Calculated properties

According to PBEsol, hexagonal Sn3GeN2 [#194] has a mean atomic volume of 16.8 Å^3/atom.
At the HSE06 level, CdCrSi4O10 [P4/ncc] shows a mean atomic volume of 12.8 Å^3/atom.
At the HSEsol level, tetragonal Ba2Mg4Au2ZnCd [#99] shows a mean atomic volume of 26.0 Å^3/atom.
At the HSE06 level, cubic TiZn7 [#225] shows a mean atomic volume of 15.2 Å^3/atom.